formula  space group  case  functional  result  experiment
trigonal Al2ZrSr2BaO9  P-3m1  under biaxial strain of +0.5% in the (0001) plane  PET-OMat-S (machine-learned potential)  lowest ω_opt(Γ) (< 0 if imaginary) 92.23 1/cm  -
CdZn3Se3Te  Cm  -  PBEsol  lowest ω_opt(Γ) (< 0 if imaginary) 29.13 1/cm  -
anatase-type zirconium oxide  I4_1/amd  -  r2SCAN+D3(BJ)  lowest ω_opt(Γ) (< 0 if imaginary) 133.5 1/cm; ε∞ (isotropic average) 4.122; n∞ (orientational average) 2.030; extraordinary minus ordinary refractive index -0.039  ZrO2 (baddeleyite, P21/c): size of the birefringence = 0.07 (single crystal, at 589 nm); ZrO2 (phase not stated): electronic permittivity = 4.8 (from refractive index squared), refractive index = 2.19
tetragonal MgCaAsBr  P4/nmm  -  optB88-vdW  lowest ω_opt(Γ) (< 0 if imaginary) 23.51 1/cm  -